First-principles data

Within RPBE on r²SCAN+rVV10 geometries, a shorted capacitor of wurtzite AlN (0001) between Al-ended CoAl(001) electrodes (8 cation planes thick, CsCl-type CoAl strained to fit the film, abrupt single-domain model) (remark: the same calculation in HSE06 missed its lab check) is found to have an n-type Schottky barrier with polarisation pointing away from the interface of 1.45 eV, an electron barrier height for polarization directed toward the interface of 2.52 eV, a depth of the valence-band maximum below the electrode Fermi level (P away from the interface) of 2.92 eV and a hole injection barrier at the electrode to which the polarization points of 1.85 eV.